Calculated properties

learned potential, on a structure that it relaxed and DFT didn't predicts that a (110)-oriented surface of CsCl-type FeSi (slab: large) has a ML-potential ΔE_ads(COOH) on the ML-relaxed, not DFT-relaxed, structure of -0.67 eV, a ML-potential ΔE_ads(HCOO) on the ML-relaxed, not DFT-relaxed, structure of -1.24 eV and a COOH adsorption energy minus HCOO adsorption energy from a machine learning potential on its own optimised structure without DFT reoptimisation of 0.56 eV. r²SCAN gives a neutral S vacancy in Li4CaSi2S2 in P-3m1 (S-rich) an energy of formation of 5.21 eV. HSE gives BN in F-43m a calculated band gap of 5.79 eV. Measurements on it find a band gap of 6.17 eV (cubic, single crystal, indirect, derived from free exciton emission, cathodoluminescence). r²SCAN+rVV10 predicts that Sc8GeTe12 in P-3m1 has a bulk elastic modulus of 40 GPa.